formula  case  theory  remark  ²⁹Si isotropic hyperfine coupling constant [MHz]  ²⁹Si anisotropic HFCC A_aniso (A∥ = A_iso + 2A_aniso) [MHz]
diamond cubic Si  interstitial H complexed with Au at a substitutional site (H_i–Au_Si), charge +1, spin 1/2, about C1 symmetry, nucleus: Si with 3 Si at 2.32 to 2.39 Å and 1 Au at 2.36 Å, 4.01 Å from the atom with the most spin  HSE06  the isotropic part lacks core polarization  -8.03  -6.80